Calculated properties

At the PBEsol level, NbW3O8 (space group P2/m) shows a volume of 11.2 Å³ per atom.